KNaLa2Sn4O12 in I4/mmm
functional: DFT (PBEsol)
remark: doubtful: the cell and its end members may not have kept one structure
energy relative to the composition-weighted average of KLaSn2O6 and NaLaSn2O6 in their P4/mmm forms: 0.255 meV atom⁻¹

cobalt aluminum germanide Co2AlGe2 in P-3m1, (0001) surface plane, thickness t = 9.4 Å
functional: DFT (PBEsol)
surface energy σ: 1.22 J m-2

MgCeNi4 intermetallic in F-43m, Cu substitutional on Ni (Cu(Ni)), 1 of 32 replaced
functional: DFT (PBEsol)
substitution energy: 0.35 eV

beta-MoMgO4 in C2/m, Zn substitutional on Mg (Zn(Mg)) (site 2 of 2), 1 of 4 replaced
functional: DFT (PBEsol)
median photon energy hν for optical transitions: 7.075 eV